Simulation summary

* TiCu2Al3 in P4/mmm: HSE06 lowest optical phonon frequency at Γ (imaginary shown as negative) 114.9 1/cm
* Mg4ZnO5 in I4/m, +0.5% biaxial strain in the (100) plane: r2SCAN average volume per atom 9.4 Å³/atom